1. gaseous SiH(SH), name: hydrido(sulfanyl)silicon: binary-encounter-Bethe (BEB) theory on G0W0 levels//ωB97X-D3(BJ) (remark: not checked against measurements) total electron-impact ionization cross section at 70 eV 8.48 Å², total electron-impact ionization cross section at 100 eV 7.76 Å², total electron-impact ionization cross section at 200 eV 5.63 Å², total electron-impact ionization cross section at 500 eV 3.08 Å², total electron-impact ionization cross section at 1000 eV 1.81 Å²
2. gaseous ZnEt2(NMe3), name: diethyl(trimethylamine)zinc: binary-encounter-Bethe (BEB) theory on G0W0 levels//ωB97X-D3(BJ) (remark: not checked against measurements) total electron-impact ionization cross section at 70 eV 27.2 Å², total electron-impact ionization cross section at 100 eV 26.7 Å², total electron-impact ionization cross section at 200 eV 21.7 Å², total electron-impact ionization cross section at 500 eV 13.2 Å², total electron-impact ionization cross section at 1000 eV 8.13 Å²
3. gaseous SbCl2(NEtMe), name: dichloro(ethylmethylamido)antimony: binary-encounter-Bethe (BEB) theory on Hartree-Fock orbitals with an ωB97M-V threshold (remark: not checked against measurements) total electron-impact ionization cross section at 70 eV 20.2 Å², total electron-impact ionization cross section at 100 eV 19.5 Å², total electron-impact ionization cross section at 200 eV 15.2 Å², total electron-impact ionization cross section at 500 eV 8.76 Å², total electron-impact ionization cross section at 1000 eV 5.27 Å²
4. gaseous B(OiPr), name: isopropoxoboron: binary-encounter-Bethe (BEB) theory on G0W0 levels//ωB97X-D3(BJ) (remark: not checked against measurements) total electron-impact ionization cross section at 70 eV 11.6 Å², total electron-impact ionization cross section at 100 eV 11.3 Å², total electron-impact ionization cross section at 200 eV 9.10 Å², total electron-impact ionization cross section at 500 eV 5.38 Å², total electron-impact ionization cross section at 1000 eV 3.28 Å²